Calculated properties

H-passivated Ge(100)-(2×1), each dimer atom bonded to one H, reaction Ge-H* + TiCl4 → Ge-TiCl3* + HCl (ligand exchange on a hydrogen-ended surface), 1.28 nm² surface cell by HSE06-D3(BJ)//r²SCAN+rVV10 (remark: not checked against measurements) -> E_ads before reaction (negative = bound) -0.64 eV, energy of the separated products relative to the separated reactants 0.49 eV, energy change from separated reactants to products still adsorbed on the surface 0.28 eV, desorption energy of the volatile product 0.20 eV
rutile-structured SnO2 (110) surface without adsorbates, etch step CHF3(g) → CF2 (near the surface, with no covalent bond to it) + F (on 1 Sn) + H (on 1 O) (CHF3 breaking its C-F bond), 1.29 nm² surface cell by RPBE//r²SCAN+rVV10 (remark: not checked against measurements; sensitive to the slab's thickness; the product is barely a minimum) -> backward activation energy E_a,b 0.06 eV
Ti-doped tetragonal ZrO2 (P42/nmc) with 12.5% of the cation sites substituted, stress-free, Zr28Ti4O64 SQS supercell, one configuration by r2SCAN meta-GGA (remark: not checked against measurements) -> shortest pseudocubic lattice parameter 5.060 Å, second-longest pseudocubic lattice parameter 5.077 Å, largest of the three pseudocubic cell lengths 5.264 Å
Cu2O(100) with 5.6 bridging OH per nm² (a model of copper's native oxide), reaction Hf(NMe2)4 → Hf(NMe2)3* + NMe2* (Hf(NMe2)4 = tetrakis(dimethylamido)hafnium) at a full inhibitor layer of butylphosphonic acid (bound by BuPO3H2 + OH* → PC4H10O3* + H2O; 5.6 per nm²), less one molecule per cell,, 1.43 nm² cell, gas at 10 Pa by transition-state theory on r²SCAN+rVV10 (remark: not checked against measurements; from a constrained structure, not a true saddle; the final products' energy is unknown; the reference layer relaxed to a lower form; with estimated vibrations) -> log10 of the net turnover frequency in s⁻¹ at 150 °C, neglecting competing reactions -84.7, log10 of the net turnover frequency in s⁻¹ at 250 °C, neglecting competing reactions -69.5, log10 of the net turnover frequency in s⁻¹ at 350 °C, neglecting competing reactions -59.2
amorphous InGaZnO_x (In/Ga/Zn molar ratio 4/2/3), In atom (bonded to 6 O; 3.94 Å from the defect) at an O vacancy holding two H (charge +2; as one H on metal and a hydroxyl; the missing O was bonded to 3 In; nearest metals In at 2.0 Å, In at 2.2 Å, In at 2.2 Å, Ga at 3.0 Å and Zn at 3.1 Å) by r2SCAN meta-GGA (remark: not checked against measurements; a learned potential made the glass; without the cell's charged background, about 0.2 eV higher per unit of positive charge; with the core hole its sign may differ) -> initial-state chemical shift of the In 1s binding energy from its mean in the defect-free film -0.40 eV, defect-induced initial-state shift in the In 1s binding energy of the same atom 0.14 eV
reaction SiI* + H* → HI* + Si* on Si-terminated Mo5Si3(110) by rev-vdW-DF2 (remark: not checked against measurements) -> reaction energy with each species adsorbed separately 1.59 eV
an SnS-type monolayer of GeSe, at -4% biaxial strain, relaxed from a polar start by PBEsol with spin-orbit coupling (remark: not checked against measurements) -> valence band maximum relative to the vacuum above (at 0.81 of the way from Γ to X) -3.552 eV, CBM at 0.86 of Γ→Y vs. vacuum (top surface) -3.386 eV
elementary step SiFI* → SiI* + F* on the Ni-terminated (100) surface of δ-Ni2Si (axes b < a < c) by harmonic transition-state theory on r²SCAN+rVV10//rev-vdW-DF2 (remark: the same calculation in rev-vdW-DF2 missed its lab check on barriers; a bond is so stretched that an adsorbate may be little more than its pieces) -> base-10 logarithm of the per-site reverse rate constant in s⁻¹ at 300 °C and unit coverages 7.9
amorphous InGaZnO_x (In/Ga/Zn molar ratio 1/4/1), In atom (neighbours O at 2.10, 2.18, 2.32 and 2.35 Å; H at 2.04 Å; nearest metal Ga at 2.95 Å; 1.84 Å from the defect) at an O vacancy holding one H (charge 0; as H on metal; the missing O was bonded to 1 In, 1 Ga and 1 Zn; nearest metals Ga at 1.7 Å, In at 1.8 Å, Zn at 2.1 Å, Ga at 3.5 Å and Zn at 3.6 Å) by r2SCAN meta-GGA (remark: a learned potential made the glass; it may ionize in a larger cell; this form is never the stable one in HSE06) -> integrated s spin density within the atom's PAW sphere 0.055 electrons, p spin population ρ_p inside the atom's PAW sphere 0.040 electrons, local d spin magnetization in the PAW sphere 0.009 electrons
Mg-Ge co-doped wurtzite GaN with 12.5% Mg and 12.5% Ge on the cation sites, stress-free, Ga36Mg6Ge6N48 SQS supercell, one configuration by r²SCAN+rVV10 (remark: not checked against measurements) -> lattice constant a 3.193 Å, cell parameter c 5.182 Å
Si3Ge (space group P-4m2) with 4.17% of the Si atoms replaced by Ga (1.5×10²¹ cm⁻³), ordered alloy, periodic array of neutral dopants, site beside 2 Si and 2 Ge, at the undoped r2SCAN lattice, site symmetry mm2, no spin-orbit coupling by HSE06 on r²SCAN geometries (remark: not checked against measurements; another form is close in energy, and other methods may prefer it) -> ratio of free-hole concentration to dopant concentration 1
α-alumina in R-3c, Hf incorporated on the Al sublattice, charge 0, spin 1/2, about C3 symmetry, nucleus: Al with 6 O at 1.85 to 1.99 Å, 5.02 Å from the atom with the most spin, mean of 3 alike by DD-PBE0 on HSE06 geometries -> e²qQ/h of ²⁷Al 2.53 MHz, N↑ − N↓ in the atom's Voronoi cell 0.001 electrons
gaseous dmbd, name: 2,3-dimethyl-1,3-butadiene by r²SCAN-D4//ωB97X-D3(BJ) -> adiabatic ionization energy 8.16 eV
a (001) superlattice of rutile TiO2 and GeO2, 3 and 1 cation planes in turn, stress-free by DFT-LDA (remark: not checked against measurements) -> E − [0.75 E(rutile TiO2) + 0.25 E(rutile GeO2)] 63.9 meV per formula unit
4H-silicon carbide in P6_3mc, C–F complex (C(i)–F(i)), 4H polytype, charge -2, spin 1/2, about Cs symmetry, nucleus: Si with 4 C at 1.80 to 1.93 Å and 1 F at 1.91 Å, 1.8 Å from the atom with the most spin, mean of 2 alike by PBEsol on HSE06 geometries (remark: the isotropic part lacks core polarization) -> ²⁹Si isotropic hf coupling (A_xx + A_yy + A_zz)/3 -32.8 MHz, anisotropic ²⁹Si hyperfine constant b (A∥ = a + 2b) -3.16 MHz
wurtzite-type CoO(0001) surface with a bridging OH coverage of 5.7 nm⁻² (model of the native oxide of Co), reaction Ru(EtCp)2 → C14H17Ru* + H* (by C-H scission, and then H2O leaves to the gas; Ru(EtCp)2 = bis(ethylcyclopentadienyl)ruthenium) at a full inhibitor layer of acetylacetone (enol) (bound by Hacac + OH* → C5H7O2* + H2O; 2.8 per nm²), in-plane cell area 1.40 nm², pressure of the gas 10 Pa by transition-state theory on HSE06-D3(BJ)//r²SCAN+rVV10 (remark: not checked against measurements; from a constrained structure, not a true saddle; other bonds change too; the highest top is that of the by-product's leaving; the true top may be higher; with estimated vibrations) -> E_a(from adsorbed state, 250 °C) in the Arrhenius rate law 3.40 eV, log10 of the rate constant from the adsorbed state in s⁻¹ at 250 °C -19.6, log10 of the reactive sticking coefficient at 250 °C -31.7
bilayer of PtSSe (S-Pt-Se from the bottom) on H-MoTe2 in AbA BcA stacking, site order bottom to top, uppercase = anion, coherently strained layers by rev-vdW-DF2 (remark: not checked against measurements) -> E_v vs. top-surface vacuum level -4.903 eV, conduction band minimum relative to the top vacuum level -4.331 eV
c-[CH(O)CHCH2CHCHCH]* + O* → c-[CCH(O)CHCHCHCH2]* + OH* on Rh(211) by rev-vdW-DF2 -> C–H distance in the transition state, breaking bond 1.51 Å, hydrogen-oxygen distance in the activated complex (bond being formed) 1.18 Å, magnitude of the imaginary frequency at the transition state in the rigid-slab approximation 1473 cm⁻¹, net charge on the adsorbate at the saddle point (Bader partitioning) -1.14 e, ZPE difference between transition state and initial state -0.19 eV
gaseous Mo(NtBu)(NH2), name: amido(tert-butylimido)molybdenum by ωB97M-V//ωB97X-D3(BJ) (remark: not checked against measurements) -> ionisation energy (vertical) 7.21 eV, adiabatic ionization energy 6.58 eV, vertical first electron affinity 0.79 eV, EA_ad 0.90 eV, vertical detachment energy (VDE) of the anion 0.90 eV
Al/V co-substituted anatase TiO2 with 1 Al and 1 V on the Ti sublattice per 16 f.u., lowest-energy configuration found, zero stress, space group P1 by r²SCAN+rVV10 (remark: not checked against measurements) -> oxygen character of the valence-band-edge states 0.96, vanadium character of the conduction-band-edge states 0.58, titanium character of the conduction-band-edge states 0.28, oxygen character of the conduction-band-edge states 0.14
first transition state in the aqueous cleavage of the Si-Si bond of SiH(OSiH3)2-SiH3 (a cluster model of silicon's native oxide) by OH⁻, 3 further explicit waters, etchant at 1 mol/L, associative path; at this point: Si-O forms and H transfer by ωB97M-V/SMD//B3LYP-D4 -> Wiberg bond index (WBI) for the Si-Si bond to the departing group 0.93, intrinsic atomic orbital partial charge on the central silicon atom 1.22 e, IAO atomic charge on the departing Si atom 0.33 e, bond order (Wiberg) of the nascent Si–O bond 0.11
substitutional nitrogen impurity (N_O) in amorphous In-Ga-Zn-O of composition In:Ga:Zn = 1:3:2, O site with d(O–Ga) = 1.84 Å, d(O–Zn) = 1.88 Å, d(O–In) = 2.22 Å in the defect-free cell by DD-PBE0 (remark: a learned potential made the glass; not checked against measurements, and a related check on crystals missed; a single hole may be bound too weakly; one site in one model) -> effective U of the defect 0.38 eV
clean CoSi2(111) surface with Si–Co–Si trilayer termination, B atom (in BCl2; bonded to 2 Cl, and to Co of the surface) of reacted BCl3 (split into BCl2 (on Co and Si) and Cl (on Co and Si)), adsorbate coverage of 0.91 per nm² by r²SCAN on r²SCAN+rVV10 geometries (remark: other products may be lower) -> atoms-in-molecules (AIM) charge on B in the ground state 1.04 e, B Bader charge (core-hole state, incl. hole charge) -0.10 e, core-hole-induced increase in the adsorbate's Bader electron count (overestimates CT) 1.27
gaseous Sb(OEt)3 by PBE0-D3(BJ) -> shortest Sb–O bond distance between the central atom and a ligand 1.936 Å, r_max(Sb–O), central atom to ligand 1.960 Å, q_IAO of the central Sb 1.45 e, Bader charge of the central Sb atom 1.91 e
dissociation of ScCl3 into ScCl2 and Cl in the gas phase by PBE0-D3(BJ)//ωB97X-D3(BJ) (remark: not checked against measurements) -> bond dissociation energy at 0 K 5.20 eV
ZrO2:Ge in the polar orthorhombic phase at 12.5% cation substitution, the dopants filling adjacent (100) cation planes in turn, no applied stress, Zr28Ge4O64 supercell, polarization reversed uniformly by way of the tetragonal phase by DFT (PBEsol) (remark: the same calculation in r2SCAN+rVV10 missed its lab check; real films switch at far lower fields) -> E_c,int from the path's maximum slope, forward direction 18.5 MV/cm, intrinsic coercive field for backward switching, from the steepest slope of the energy path 15.0 MV/cm
single N atom adsorbed on W(110) by r²SCAN+rVV10 (remark: this method missed its lab check on barriers) -> E_a for hopping along the fast-diffusion direction 0.766 eV
Ir(111), with a quarter layer of O in fcc hollows (2×2), surface O atom (bonded to Ir, and to C and Ga of the adsorbate; 1.0 Å above the adsorbate-free surface's top heavy atom) beside reacted GaEt3 (split into C2H5Ga (on Ir and O), C2H5 (on O) and C2H5 (on Ir)), coverage 0.98 per nm² by r²SCAN ΔSCF on r²SCAN+rVV10 geometries (remark: its lab check passed, but had no case like this; other products may be lower) -> O 1s core-level binding energy relative to E_F (calibrated against one experimental peak) 530.58 eV
amorphous InGaZnO4 (cooled at 270 K/ps), O atom (bonded to 1 In and 2 Ga; 2.68 Å from the defect) at an O vacancy (charge 0; the missing O was bonded to 1 In, 2 Ga and 1 Zn; nearest metals Ga at 1.5 Å, Zn at 1.7 Å, Ga at 2.4 Å, In at 2.5 Å and In at 3.5 Å) by r2SCAN meta-GGA (remark: not checked against measurements; a learned potential made the glass; with the core hole its sign may differ) -> initial-state chemical shift of the O 1s binding energy from its mean in the defect-free film 0.25 eV, defect-induced initial-state shift in the O 1s binding energy of the same atom 0.27 eV
chlorine-terminated Si(001)-2×1 surface with SB steps in the rebonded configuration, reaction GeH4(g) + Cl* → H* + GeH3Cl(g) (exchange with a surface group; the two bonds swap partners) at a surface Si atom that is rebonded to a step, 4.73 nm² surface cell by rev-vdW-DF2//r²SCAN+rVV10 (remark: not checked against measurements) -> E_ads before reaction (negative = bound) -0.23 eV, energy of the separated products relative to the separated reactants 0.25 eV, energy change from separated reactants to products still adsorbed on the surface 0.12 eV, desorption energy of the volatile product 0.12 eV
TaSi2 in P6222, Ti on Si's site by RPBE on r²SCAN geometries (remark: not checked against measurements) -> defect formation energy of dissolved Ti, chemical potentials fixed by bulk Ti and bulk Si 0.88 eV
wurtzite GaN in P63mc, Ba on Ga's site by r2SCAN meta-GGA (remark: this charge state isn't settled) -> Q_Bader(Ba), q = +1 1.40 e